Calculated properties

amorphous InGaZnO4 cooled from the melt at 3 K/ps, O atom (bonded to 1 In, 1 Ga and 2 Zn at 1.85 to 2.23 Å), non-defective cell, melt-quench realization 6; LAK on r2SCAN geometries (remark: such values missed their lab check; a learned potential made the glass); quadrupole coupling C_Q of ¹⁷O: -2.19 MHz
amorphous In-Ga-Zn oxide (In:Ga:Zn = 2:1:3), O atom (bonded to 1 In, 1 Ga and 2 Zn; 3.76 Å from the defect) at an O vacancy with two H 3.6 and 3.9 Å away (charge +2; as one H on metal and a hydroxyl; the missing O was bonded to 1 In and 3 Zn; the metals nearest to the vacant site are Zn at 1.7 Å, Zn at 2.2 Å, Zn at 2.2 Å, In at 2.5 Å and Zn at 3.0 Å); LAK on r2SCAN geometries (remark: such values missed their lab check; a learned potential made the glass); quadrupole coupling C_Q of ¹⁷O: 1.76 MHz
amorphous multicomponent oxide with In, Ga and Zn cations in a mole ratio of 3:2:1, O atom (neighbours Ga at 1.85 Å (which has 4 O), Zn at 1.95 Å (4 O), In at 2.14 Å (6 O); 2.57 Å from the defect) at interstitial H (charge -1; as H on metal; nearest metals In at 1.8 Å, Ga at 2.0 Å, Zn at 2.0 Å, Ga at 2.8 Å and Ga at 3.1 Å); r2SCAN meta-GGA (remark: such values missed their lab check; a learned potential made the glass; usually not the lowest form at this charge); quadrupole coupling C_Q of ¹⁷O: 4.95 MHz; field-gradient asymmetry η: 0.21
amorphous In-Ga-Zn oxide (In:Ga:Zn = 3:1:2), O atom (bonded to 1 In, 1 Ga and 1 Zn; 3.25 Å from the defect) at an O vacancy (charge 0; the missing O was bonded to 3 In and 1 Ga; nearest metals In at 1.9 Å, In at 2.1 Å, In at 2.3 Å, Ga at 2.9 Å and Zn at 3.3 Å); HSE06 on r2SCAN geometries (remark: such values missed their lab check; a learned potential made the glass); quadrupole coupling C_Q of ¹⁷O: 5.17 MHz
amorphous InGaO_x (In/Ga = 2/1), O atom (bonded to 2 In and 1 Ga; to 3 In and 1 Ga without the defect; 2.70 Å from the defect) at an O vacancy (charge +2; the missing O was bonded to 1 In and 2 Ga; nearest metals Ga at 2.1 Å, Ga at 2.2 Å, In at 2.3 Å, Ga at 3.2 Å and In at 3.5 Å); LAK on r2SCAN geometries (remark: such values missed their lab check; a learned potential made the glass); quadrupole coupling C_Q of ¹⁷O: 4.56 MHz
amorphous Ga-Zn oxide (Ga:Zn = 5:1), O atom (bonded to 3 Ga and 1 Zn; 3.25 Å from the defect) at an O vacancy holding two H (charge +2; as one H on metal and a hydroxyl; the missing O was bonded to 3 Ga; nearest metals Ga at 1.9 Å, Ga at 2.0 Å, Ga at 2.1 Å, Zn at 3.0 Å and Ga at 3.1 Å); HSE06 on r2SCAN geometries (remark: such values missed their lab check; a learned potential made the glass); quadrupole coupling C_Q of ¹⁷O: 2.94 MHz
amorphous Ga-Zn oxide (Ga:Zn = 2:1), O atom (bonded to 3 Ga; 2.64 Å from the defect) at an O vacancy (charge +2; the missing O was bonded to 2 Ga and 1 Zn; nearest metals Zn at 1.9 Å, Ga at 2.5 Å, Ga at 2.8 Å, Ga at 2.8 Å and Ga at 3.2 Å); r2SCAN meta-GGA (remark: such values missed their lab check; a learned potential made the glass); quadrupole coupling C_Q of ¹⁷O: 6.64 MHz; field-gradient asymmetry η: 0.26
amorphous GaZnO_x (Ga/Zn = 1/5), O atom (bonded to 2 Ga and 1 Zn at 1.86 to 2.06 Å), non-defective cell, melt-quench realization 7; r2SCAN with semicore states (remark: such values missed their lab check; a learned potential made the glass); quadrupole coupling C_Q of ¹⁷O: 4.70 MHz
amorphous multicomponent oxide with In, Ga and Zn cations in a mole ratio of 2:1:1, O atom (bonded to 2 In, 1 Ga and 1 Zn; 3.25 Å from the defect) at an O vacancy with one H 3.4 Å away (charge -1; as H on metal; the missing O was bonded to 3 In and 1 Zn; the metals nearest to the vacant site are Ga at 1.6 Å, In at 1.7 Å, In at 2.4 Å, Zn at 3.0 Å and In at 3.6 Å); LAK on r2SCAN geometries (remark: such values missed their lab check; a learned potential made the glass; metals trap two of the electrons, and in HSE06 such forms are almost never as stable as charge +1); quadrupole coupling C_Q of ¹⁷O: -3.54 MHz
amorphous GaZnO_x (Ga/Zn = 1/2), O atom (neighbours Ga at 1.91 Å (which has 3 O), Zn at 1.94 Å (4 O), Zn at 2.00 Å (4 O), Zn at 2.00 Å (3 O); 2.5 Å from the defect) at an O vacancy holding one H (charge +1; as H on metal; the missing O was bonded to 1 Ga and 3 Zn; nearest metals Ga at 1.7 Å, Zn at 2.2 Å, Zn at 2.3 Å, Zn at 2.6 Å and Zn at 3.4 Å); LAK on r2SCAN geometries (remark: such values missed their lab check; a learned potential made the glass); quadrupole coupling C_Q of ¹⁷O: -2.35 MHz; field-gradient asymmetry η: 0.50
amorphous In-Ga-Zn oxide (In:Ga:Zn = 1:2:1), O atom (bonded to 2 In and 2 Ga; 3.54 Å from the defect) at an O vacancy holding two H (charge +2; as one H on metal and a hydroxyl; the missing O was bonded to 2 In, 1 Ga and 1 Zn; nearest metals Zn at 2.0 Å, In at 2.2 Å, In at 2.3 Å, Ga at 2.5 Å and In at 3.4 Å); r2SCAN meta-GGA (remark: such values missed their lab check; a learned potential made the glass); quadrupole coupling C_Q of ¹⁷O: 2.15 MHz; field-gradient asymmetry η: 0.86
amorphous multicomponent oxide with In, Ga and Zn cations in a mole ratio of 1:1:2, O atom (bonded to 1 Ga and 3 Zn; 2.58 Å from the defect) at interstitial H (charge +1; as a hydroxyl; nearest metals Ga at 2.4 Å, Zn at 2.5 Å, Ga at 2.7 Å, Zn at 2.8 Å and In at 2.9 Å); r2SCAN meta-GGA (remark: such values missed their lab check; a learned potential made the glass); quadrupole coupling C_Q of ¹⁷O: -2.02 MHz; field-gradient asymmetry η: 0.31